{"formula": "polar o-phase (Pca21) Hf₀.₅Zr₀.₅O₂ (111) layer between two grounded Pt (111) contacts", "case": "6 cation planes thick, ordered alloy, fcc Pt strained to fit the film, abrupt single-domain model, polarization counted from cubic fluorite, with 1/2 O added and 1/2 H added for each outermost cation at its top interface, polarized toward the top interface", "xc": "PBEsol on r2SCAN+rVV10 geometries", "remark": "not checked against measurements; an electrode reconstructed; an electrode reconstructed in the reference capacitor; includes any change in the interface's reconstruction", "interface hydroxylation energy per OH relative to the stoichiometric interface, from O₂ and H₂ at 0 K, uncorrected [eV per OH added]": -2.26}